bare Co(0001) surface, HfCl4 adsorbed on a full inhibitor layer of (dimethylamino)trimethylsilane (bound by SiMe3(NMe2) → SiC5H14N* + ½ H2; 2.0 per nm²), surface cell area 1.47 nm², p = 10 Pa / transition-state theory on rev-vdW-DF2//r²SCAN+rVV10 (remark: not checked against measurements; it binds more strongly between the inhibitors; with estimated vibrations) / log10 of the equilibrium fractional coverage by the intact molecule at 250 °C, ignoring reactions: -8.2
gaseous SiMe3(SH), name: trimethyl(sulfanyl)silane / binary-encounter-Bethe (BEB) theory on Hartree-Fock orbitals with an ωB97M-V threshold (remark: not checked against measurements) / maximum total ionisation cross section by electron impact: 15.8 Å² / peak position of the electron-impact ionization cross section: 68 eV
amorphous In-Ga oxide (In:Ga = 1:1), In atom (neighbours O at 2.11, 2.19, 2.21, 2.24, 2.28, 2.50 and 2.53 Å; nearest metal In at 3.10 Å; 5.0 Å from the defect) at an O vacancy holding two H (charge +1; as H2; the missing O was bonded to 1 In and 2 Ga; nearest metals Ga at 1.8 Å, In at 2.1 Å, Ga at 3.0 Å, Ga at 3.0 Å and Ga at 3.2 Å) / r2SCAN (remark: not checked against measurements; a learned potential made the glass; it may ionize in a larger cell; this method's Ga and In couplings were 30 to 70% too small in two measured radicals; the isotropic part lacks core polarization; this form is never the stable one in HSE06) / isotropic hyperfine constant A_iso of ¹¹⁵In: 199 MHz / A_min(¹¹⁵In) (hyperfine principal value of smallest magnitude): 198 MHz / A_mid(¹¹⁵In) (hyperfine principal value of intermediate magnitude): 198 MHz / A_max(¹¹⁵In) (hyperfine principal value of largest magnitude): 203 MHz
aqueous cleavage of the P-O bond of [PH(O)2-OCH2CH3]⁻ by acid hydrolysis with H3O⁺, reactants plus 3 explicit H2O, etchant conc. 1 M, direct non-adduct route / PBE0-D3(BJ)/SMD//B3LYP-D4 (remark: this method missed its lab check) / Gibbs free energy of association of the separated reactants into the reactant complex at 25 °C: -7.9 kJ mol⁻¹ / Gibbs energy of activation Δ‡G at 25 °C referenced to the separated reactants (P–O bond making and breaking, 2 hydrogen transfers): 105.2 kJ mol⁻¹ / relative free energy of the product complex (PC) at 25 °C, with the sum of the isolated reactants set to zero: -20.0 kJ mol⁻¹